compound; space group; case; method; remark; result
tetragonal WNi₂Cu; P4/mmm; -; LDA; -; bulk modulus 265 GPa
tetragonal ZrTa₂Ir₉; P4/mmm; neutral Ir-site vacancy (site 4 of 4), 24-atom supercell, referenced to the pure elements; BEEF-vdW; -; defect formation energy 3.04 eV
V5Mo4; I4/mmm; -; PBEsol; -; bulk modulus 233 GPa
tetragonal Cs₂PoCl₂Br₄; I4/mmm; -; SCAN+rVV10; -; hole mass (harmonic mean over directions) 1.787 m_e
orthorhombic SrPd₂Ga₅; Immm; substitutional La on the Sr site, substitution level 1/4; PBEsol; -; density of states within about 0.4 eV of the Fermi level 0.315 states/eV per atom
Rh2PdAl3; P4/mmm; -; PBEsol; -; "elastic constant C33 228.2 GPa; elastic constant C44 109.8 GPa; Poisson's ratio (Hill average) 0.316"
monoclinic Ti₂Pt₆CuAg₃; Cm; -; PBEsol; -; bulk modulus 210 GPa
vacancy-ordered double perovskite Rb₂HfCl₆; Fm-3m; substitutional Ta on the Hf site, substitution level 1/4; DD-PBE0; doubtful; calculated widest gap near the Fermi level 3.347 eV
tetragonal Ca₃Ag₂(100) surface; P4/mbm; slab thickness = 12.0 Å; r2SCAN+SOC; -; surface energy 0.69 J/m²
monoclinic IrSnTe₄(010) surface; C2/m; slab thickness = 8.2 Å; PBEsol; -; density of states within about 0.2 eV of the Fermi level 0.568 states/eV per atom
orthorhombic Sc₂HfPd₃Ge₃(110) surface; Amm2; slab thickness = 7.3 Å; r2SCAN+SOC; -; density of states within about 0.2 eV of the Fermi level 0.560 states/eV per atom
MgTiZn6; P4/mmm; Cd substituting for Mg, 1 in 4; r²SCAN; -; substitution energy 0.51 eV
trigonal Hf₂Zr₂S₇Se; P3m1; neutral S-site vacancy (site 6 of 7), 48 atoms per supercell; HLE16; -; largest spin moment on one atom 0.477 μB
triclinic Mg₂HfGa₅; P-1; neutral interstitial Ga, 32-atom supercell, referenced to the pure elements; PBEsol; doubtful; defect formation energy 1.21 eV
tetragonal YNi₂Al₂; I4/mmm; -; HSE12s; -; density of states within about 0.4 eV of the Fermi level 0.591 states/eV per atom
rhombohedral Cs₃TeO₃F₃; R3; substitutional S on the O site, substitution level 1/9; r²SCAN; -; substitution energy 1.91 eV
YPd5Sn; P4/mmm; -; PET-OMAD-S (machine-learned potential); -; "shear modulus (Hill average) 48.05 GPa; Young's modulus (Hill average) 128.8 GPa; elastic constant C11 179.5 GPa; elastic constant C12 110.3 GPa; elastic constant C13 114.3 GPa; elastic constant C33 175.6 GPa"
hexagonal Y₃Pd₂Sn₃; P-62m; -; r2SCAN+SOC; doubtful: it includes the strain energy of another functional's geometry; energy of formation -0.89 eV per atom
rhombohedral Ag₂Al₃; R-3m; neutral Ag-site vacancy, 35-atom supercell, Al-rich conditions; MACE-MPA-0 (machine-learned potential); -; defect formation energy 0.50 eV
tetragonal Ti₃Ru₂Cu; P4/mmm; substitutional Mn on the Cu site, substitution level 1/4; PBEsol; -; substitution energy -0.54 eV
tetragonal Co₄AgAl₅(110) surface; P4/mmm; slab thickness = 8.0 Å; HSE06; -; work function 4.67 eV
SrCa2Al; -; (110) film, about 8 Å thick (on the ordered crystal's own axes), with Sc for the outermost Ca; r²SCAN; -; work function 3.08 eV
tetragonal Ti₄Fe₃Pd; P4/mmm; substitutional Ru on the Fe site (site 1 of 3), substitution level 1/12; MACE-MPA-0 (machine-learned potential); -; substitution energy -0.66 eV
orthorhombic MgPtPdAg; Pmmm; neutral Pt-site vacancy, 32-atom supercell, referenced to the pure elements; SevenNet-l3i5 (machine-learned potential); -; defect formation energy 1.50 eV